Computed values

When a neutral F vacancy in SrMn2F6 (P-31m) (27-atom cell) is calculated with r²SCAN, the calculated widest gap near the Fermi level is 0.936 eV and the calculated gap between filled and empty levels is 0.936 eV.

When V_{O}× (site 2 of 4) in HfGe3O8 (P2/m) (48-atom cell) is calculated with rev-vdW-DF2, the calculated widest gap near the Fermi level is 1.028 eV and the calculated gap between filled and empty levels is 1.028 eV.

When V_{Cs}× in GaCsSe2 (C2/c) (32-atom cell) is calculated with HSE06 (remark: doubtful: the k-mesh, or the interpolation on it, may be too coarse), the calculated widest gap near the Fermi level is 3.225 eV.

We ran PBEsol on a neutral P-on-Ga antisite (site 4 of 4) in Ga4Al2N5P (Cm) (36-atom cell) (remark: doubtful) and found that its calculated widest gap near the Fermi level is 0.369 eV.

When Zn_{Mg}× (site 1 of 2) in ZnSnMg2O4 (Pm) (32-atom cell) is calculated with r2SCAN+rVV10, the calculated widest gap near the Fermi level is 1.571 eV and the calculated gap between filled and empty levels is 1.571 eV.

We ran HSE06 on Bi_{Sn} (site 1 of 2) in Sn2LiNaBr6 (R3) (1 in 6) (remark: doubtful: the run may have ended in a false, metastable or unconverged electronic or spin state) and found that its calculated widest gap near the Fermi level is 2.013 eV and its calculated gap between filled and empty levels is 0.475 eV.

When Co3C2Se2O10 (C2/m) is calculated with HSE12, the calculated widest gap near the Fermi level is 3.956 eV, the calculated gap between filled and empty levels is 3.956 eV and the largest spin moment on one atom is 2.722 μB.

When Mg3MnO4 (Cmmm) is calculated with r2SCAN+rVV10, the calculated widest gap near the Fermi level is 2.491 eV and the calculated gap between filled and empty levels is 2.491 eV.

When a sheet of GeO is calculated with MGGAC, the calculated widest gap near the Fermi level is 3.468 eV and the calculated gap between filled and empty levels is 3.468 eV.

When Si_{O} in IrCa4O6 (R-3c) (1 in 24) is calculated with r2SCAN0 (remark: doubtful), the calculated widest gap near the Fermi level is 1.509 eV.

We ran HSE06 on Ge_{Al} in AlCaSiO4F (C2/c) (1 in 6) and found that its calculated widest gap near the Fermi level is 3.551 eV, its calculated gap between filled and empty levels is 1.558 eV, its net spin moment of the cell is 1 μB and its largest spin moment on one atom is 0.314 μB.

When Si substituting for Sn (site 5 of 5) in Sn5Ge11 (Pm) (1 in 10) is calculated with CAM-B3LYP, the calculated widest gap near the Fermi level is 1.774 eV and the calculated gap between filled and empty levels is 1.774 eV.

When Zr_{Lu} in MoLu2O6 (I-42m) (1 in 8) is calculated with r²SCAN, the calculated widest gap near the Fermi level is 3.211 eV and the calculated gap between filled and empty levels is 0.153 eV.

When As_{Sb} in AuCs2Sb (Cmcm) (1 in 8) is calculated with TPSSh, the calculated widest gap near the Fermi level is 1.700 eV and the calculated gap between filled and empty levels is 1.700 eV.

When Mn_{Si} in thortveitite-type Y2Si2O7 (1 in 6) is calculated with B1WC, the calculated widest gap near the Fermi level is 2.449 eV, the calculated gap between filled and empty levels is 2.449 eV, the net spin moment of the cell is 3 μB and the largest spin moment on one atom is 2.625 μB.

As measured, GaInO3 (β-Ga2O3 type, C2/m) has a band gap of 3.3 eV (approximate). We ran HSE06 on hexagonal GaInO3 (P63/mmc) and found that its calculated widest gap near the Fermi level is 3.306 eV and its calculated gap between filled and empty levels is 3.306 eV.